crystal	space group	functional	shear modulus [GPa]	Young's modulus [GPa]	Poisson ratio	density [g/cm³]	hydrostatic bulk modulus [GPa]	universal anisotropy index	expt.
Cu3ZnF8	P1	r²SCAN	17.2	45.7	0.33	4.60	32.7	4.7	-
Al2SiO5	Pnnm	r²SCAN	97.9	244	0.24	3.15	156	0.21	shear modulus 99.1 GPa (andalusite, 298 K, Voigt-Reuss-Hill average), Poisson's ratio 0.246 (andalusite, single crystal, 298 K, Hill average from single-crystal elastic constants, Brillouin scattering), density 3.18 g/cm³ (andalusite, printed as specific gravity), bulk modulus 158 GPa (andalusite, single crystal, Reuss average of single-crystal stiffnesses, Brillouin scattering); Al2SiO5 (sillimanite, Pnma): Young's modulus 235.9 GPa
rhombohedral Ca2Mg2Al15	R-3m	r²SCAN	29.3	77.0	0.31	2.48	68.3	0.36	-
tetragonal Pr2Pd2Cd	P4/mbm	r²SCAN	27.4	73.5	0.34	8.37	77.2	0.44	-